First-principles data

Compound, Symmetry, Case, Theory, Average Mössbauer isomer shift (IS) referenced to a source in a matrix of SmPd₃ [mm/s]
GdCo3Ga2, P6/mmm, 155Gd Mössbauer spectrum, r²SCAN, 0.30
hexagonal B1 Co4 Gd1, P6/mmm, 155Gd Mössbauer spectroscopy, r²SCAN, 0.20
orthorhombic Gd3 Os1, Pnma, 155Gd Mössbauer spectroscopy, r²SCAN, 0.04
Gd9Bi5O5, P4/n, 155Gd Mössbauer spectrum, r²SCAN, 0.57
triclinic Cl10 Gd6 Rh1, P1̄, 155Gd Mössbauer spectroscopy, r2SCAN+rVV10, 0.54
Gd5As2O10Br, C2/m, 155Gd Mössbauer spectrum, r²SCAN, 0.54
Gd6H2C3O, C2/m, 155Gd Mössbauer spectrum, r²SCAN, 0.35
Gd5Pd2O12, C2/m, 155Gd Mössbauer spectrum, r²SCAN, 0.49
triclinic B1 Gd3 O3 S3, P1̄, 155Gd Mössbauer spectroscopy, r²SCAN, 0.57
triclinic Gd5 O24 Y11, P1, 155Gd Mössbauer spectroscopy, r²SCAN, 0.48
tetragonal Gd2 Mo1 O8 Ti1, I4̄, 155Gd Mössbauer spectroscopy, r²SCAN, 0.56
orthorhombic Au1 Gd4 Li1 O8, Cmmm, 155Gd Mössbauer spectroscopy, r²SCAN, 0.54
hexagonal Gd1 K3 O7 Si2, P6₃/mcm, 155Gd Mössbauer spectroscopy, r²SCAN, 0.51
triclinic Gd2 O9 W2, P1̄, 155Gd Mössbauer spectroscopy, r²SCAN, 0.64
orthorhombic Au4 Gd3 Y1, Pmm2, 155Gd Mössbauer spectroscopy, r²SCAN, 0.23
hexagonal Gd5 O1 Sn3, P6₃/mcm, 155Gd Mössbauer spectroscopy, r²SCAN, 0.47